Simulation summary

## amorphous InGaZnO4 with a low mass density of 5.53 g cm⁻³, O atom (bonded to 2 Ga and 1 Zn; 3.60 Å from the defect) at an O vacancy (charge 0; the missing O was bonded to 1 Ga and 2 Zn; nearest metals Zn at 1.7 Å, Ga at 1.9 Å, Zn at 2.5 Å, Zn at 3.3 Å and Ga at 3.8 Å)
r2SCAN meta-GGA results
remark: such values missed their lab check; a learned potential made the glass; it may ionize in a larger cell
oxygen-17 quadrupolar coupling C_Q: 4.98 MHz
asymmetry ηQ of the quadrupole coupling tensor: 0.25

## amorphous Ga-Zn oxide (Ga:Zn = 2:1), O atom (neighbours Ga at 1.80 Å (which has 4 O), Zn at 1.90 Å (3 O), Zn at 1.93 Å (4 O); 2.47 Å from the defect) at interstitial H (charge -1; as H on metal; nearest metals Zn at 1.6 Å, Zn at 1.7 Å, Zn at 2.4 Å, Zn at 2.8 Å and Ga at 3.5 Å)
LAK on r²SCAN geometries results
remark: such values missed their lab check; a learned potential made the glass; usually not the lowest form at this charge; includes a lasting rearrangement of the glass
oxygen-17 quadrupolar coupling C_Q: 4.18 MHz
asymmetry ηQ of the quadrupole coupling tensor: 0.54

## amorphous In-Ga-Zn oxide (In:Ga:Zn = 2:1:1), O atom (bonded to 2 In and 1 Ga; 3.87 Å from the defect) at interstitial H (charge +1; as a hydroxyl; nearest metals Zn at 2.3 Å, Ga at 2.4 Å, Zn at 2.9 Å, Zn at 3.0 Å and In at 3.0 Å)
LAK on r²SCAN geometries results
remark: such values missed their lab check; a learned potential made the glass; the structure isn't a minimum in HSE06
oxygen-17 quadrupolar coupling C_Q: 4.76 MHz

## non-crystalline In-Ga oxide of metal composition In:Ga = 1:1, O atom (bonded to 1 In and 2 Ga at 1.85 to 2.10 Å), defect-free, quenched sample 3
r²SCAN with semicore states results
remark: such values missed their lab check; a learned potential made the glass
oxygen-17 quadrupolar coupling C_Q: 5.64 MHz

## amorphous In-Ga-Zn-O (In:Ga:Zn = 3:1:1), O atom (bonded to 2 In, 1 Ga and 1 Zn at 1.85 to 2.30 Å), defect-free, quenched sample 4
r2SCAN meta-GGA results
remark: such values missed their lab check; a learned potential made the glass
oxygen-17 quadrupolar coupling C_Q: -3.16 MHz
asymmetry ηQ of the quadrupole coupling tensor: 0.82

## non-crystalline In-Zn oxide of metal composition In:Zn = 1:5, O atom (bonded to 1 In and 3 Zn; 3.32 Å from the defect) at an O vacancy (charge 0; the missing O was bonded to 3 In and 2 Zn; nearest metals In at 1.5 Å, Zn at 2.2 Å, Zn at 2.3 Å, In at 2.6 Å and In at 2.6 Å)
HSE06 on r²SCAN geometries results
remark: such values missed their lab check; a learned potential made the glass; the sign means little, as η is near 1
oxygen-17 quadrupolar coupling C_Q: 1.34 MHz

## amorphous form of Ga2O3, O atom (bonded to 3 Ga at 1.87 to 1.97 Å) (the 3rd highest in coupling of 3 such), defect-free, quenched sample 2
LAK on r²SCAN geometries results
remark: such values missed their lab check; a learned potential made the glass
oxygen-17 quadrupolar coupling C_Q: 3.09 MHz

## amorphous In-Ga-Zn-O (In:Ga:Zn = 2:1:2), O atom (bonded to 2 In and 1 Zn; to 3 In and 1 Zn without the defect; 3.32 Å from the defect) at an O vacancy (charge +2; the missing O was bonded to 3 In; nearest metals In at 2.2 Å, In at 2.9 Å, In at 3.0 Å, Zn at 3.1 Å and Ga at 3.6 Å)
HSE06 on r²SCAN geometries results
remark: such values missed their lab check; a learned potential made the glass
oxygen-17 quadrupolar coupling C_Q: -4.42 MHz

## amorphous In-Ga-Zn oxide (In:Ga:Zn = 1:1:4), O atom (bonded to 1 In, 1 Ga and 1 Zn at 1.84 to 2.13 Å), defect-free, quenched sample 4
LAK on r²SCAN geometries results
remark: such values missed their lab check; a learned potential made the glass
oxygen-17 quadrupolar coupling C_Q: 4.81 MHz

## amorphous In-Zn oxide (In:Zn = 1:2), O atom (bonded to 1 In and 3 Zn; 3.01 Å from the defect) at interstitial H (charge -1; as H on metal; nearest metals Zn at 1.5 Å, In at 2.2 Å, Zn at 2.5 Å, In at 2.6 Å and Zn at 2.8 Å)
HSE06 on r²SCAN geometries results
remark: such values missed their lab check; a learned potential made the glass; usually not the lowest form at this charge; includes a lasting rearrangement of the glass
oxygen-17 quadrupolar coupling C_Q: 4.49 MHz

## amorphous In-Ga-Zn-O (In:Ga:Zn = 1:1:2), O atom (bonded to 1 Ga and 2 Zn at 1.80 to 1.97 Å), defect-free, quenched sample 1
LAK on r²SCAN geometries results
remark: such values missed their lab check; a learned potential made the glass
oxygen-17 quadrupolar coupling C_Q: 3.15 MHz

## amorphous In-Ga-Zn-O (In:Ga:Zn = 10:1:1), O atom (bonded to 3 In; 3.45 Å from the defect) at an O vacancy (charge 0; the missing O was bonded to 3 In; nearest metals In at 1.5 Å, In at 1.9 Å, In at 2.6 Å, In at 3.0 Å and In at 3.5 Å)
HSE06 on r²SCAN geometries results
remark: such values missed their lab check; a learned potential made the glass
oxygen-17 quadrupolar coupling C_Q: 5.28 MHz